| compound | symmetry | system | theory | remark | work function Φ [eV] |
|---|---|---|---|---|---|
| TiAuZn2 | - | (110) film, about 9 Å thick | r2SCAN | - | 4.60 |
| SrAg3Ga2 | C2/m | (110) surface, 4.1 Å film | PBEsol | - | 3.73 |
| Sr2Ca2Zn3 | R-3m | (0001)-oriented surface, 8.8 Å film | HSE12 | - | 2.43 |
| WNi2 | P6/mmm | (10-10)-oriented surface, 14.0 Å film | WC | - | 4.92 |
| Zr5C4 | R-3m | (10-11)-oriented surface, 8.6 Å film | PBEsol | - | 3.32 |
| Pd2Ni6N | - | (111)-oriented film, about 8 Å thick (on the ordered crystal's own axes), with V for the outermost Ni | HSE06 | - | 4.95 |
| Nb8Rh | I4/mmm | (110)-oriented surface, 20.5 Å film | PBEsol | - | 4.62 |
| Mg4PtCu | I422 | (100)-oriented surface, 12.8 Å film | HSE12s | - | 3.39 |
| TaNbCrRu | - | (110)-oriented film, about 11 Å thick, with V for the outermost Cr | PBEsol | - | 4.64 |
| ScAu2Zn2Ga | P-3m1 | (10-10)-oriented surface, 11.6 Å film | r2SCAN | - | 4.55 |
| SrIr2In2 | P4/nmm | (100)-oriented surface, 4.5 Å film | r2SCAN | - | 3.13 |
| CaFe2Si2 | I4/mmm | (101)-oriented surface, 3.6 Å film | HSE12s | - | 4.98 |
| Mn2Pd3 | I4/mmm | (001)-oriented surface, 15.5 Å film | HSE06 | not the ground state | 4.51 |
| Lu2BiO2 | - | (101)-oriented film, about 7 Å thick (on the ordered crystal's own axes), with Y for the outermost Lu | r2SCAN | doubtful | 2.56 |
| Hf3Pd2NiGaAl2 | - | (010)-oriented film, about 12 Å thick ({10-10} on the underlying hexagonal axes) | HSE06 | - | 4.14 |
| YPd2Ge2 | I4/mmm | (100)-oriented surface, 8.4 Å film | optB88-vdW | - | 4.20 |
| Y2PdAuAl4 | Amm2 | (010)-oriented surface, 8.7 Å film | r2SCAN | - | 4.05 |
| VCoGe | Pnma | (100)-oriented surface, 8.9 Å film | r2SCAN | - | 3.94 |
| Ir2B3 | P63/mmc | (10-10)-oriented surface, 5.4 Å film | r2SCAN+D3(BJ)-ATM | doubtful | 5.22 |
| Sc4Ni5Zn | P4/mmm | (110)-oriented surface, 6.6 Å film | HSE06 | - | 3.79 |
| LaRuGe3 | I4mm | (100)-oriented surface, 6.6 Å film | HSE03+SOC | - | 4.02 |
| MoNi8 | I4/mmm | (100)-oriented surface, 11.2 Å film | r2SCAN | doubtful: the cells may be in different spin or electronic states, so their differences needn't come from the stated change | 4.82 |
| Y2HfGa2 | - | (100)-oriented film, about 14 Å thick (on the ordered crystal's own axes) | PBEsol | - | 3.21 |
| RhAsP | P21/c | (001)-oriented surface, 5.5 Å film | r2SCAN+rVV10 | - | 5.03 |